Calculated properties

Ca5Pd2In [I4/mcm] was studied in r2SCAN, where its ε2^inter(0.5 eV) equals 65, its ε2^inter(0.75 eV) equals 44, its ε2^inter(1 eV) equals 35, its ε2^inter(1.25 eV) equals 33, its ε2^inter(1.5 eV) equals 24 and its ε2^inter(2 eV) equals 11.

YPd2Au8 [#12] was studied in r2SCAN, where its ε2^inter(3 eV) equals 11 and its ε2^inter(5 eV) equals 6.3.

Within r2SCAN, ZrPdPtZn [#119] is found to have an ε2^inter(3 eV) of 15 and an ε2^inter(5 eV) of 11.

Within r2SCAN, Y2Ni3GaSi4 [#115] is found to have an ε2^inter(3 eV) of 14 and an ε2^inter(5 eV) of 9.1.

Ti4N3 [#139] was studied in r2SCAN, where its ε2^inter(0.5 eV) equals 64, its ε2^inter(0.75 eV) equals 55, its ε2^inter(1 eV) equals 40, its ε2^inter(1.25 eV) equals 27, its ε2^inter(1.5 eV) equals 29 and its ε2^inter(2 eV) equals 17.

VFeZn2 [I4/mmm] was studied in r2SCAN, where its ε2^inter(3 eV) equals 15 and its ε2^inter(5 eV) equals 10.

Within r2SCAN, Ca2Rh5GeSi2 [#127] is found to have an ε2^inter(3 eV) of 11 and an ε2^inter(5 eV) of 8.8.

TiRhIr6 [#225] was studied in r2SCAN, where its ε2^inter(0.5 eV) equals 122, its ε2^inter(0.75 eV) equals 88, its ε2^inter(1 eV) equals 57, its ε2^inter(1.25 eV) equals 55, its ε2^inter(1.5 eV) equals 45 and its ε2^inter(2 eV) equals 45.

Mg2Ag3Al [#65] was studied in r2SCAN, where its ε2^inter(3 eV) equals 8.3 and its ε2^inter(5 eV) equals 2.1.

BaCoZn2Ga [#123] was studied in r2SCAN, where its ε2^inter(0.5 eV) equals 11, its ε2^inter(0.75 eV) equals 6.4, its ε2^inter(1 eV) equals 14, its ε2^inter(1.25 eV) equals 17, its ε2^inter(1.5 eV) equals 17 and its ε2^inter(2 eV) equals 21.

YScIr2 [#225] was studied in r2SCAN, where its ε2^inter(3 eV) equals 6.2 and its ε2^inter(5 eV) equals 13.

Within r2SCAN, Sc8CO3N4 [#166] is found to have an ε2^inter(3 eV) of 3.6 and an ε2^inter(5 eV) of 4.6.